First-principles data

Compound, Space group, expt., Functional, Shear modulus G [GPa], Tensile modulus [GPa]
rhombohedral phosphorus(V) oxide, R-3m, "P2O5 (amorphous): shear modulus = 12.1 GPa, Young's modulus = 31.3 GPa (293 K)", r2SCAN+rVV10, 68.5, 163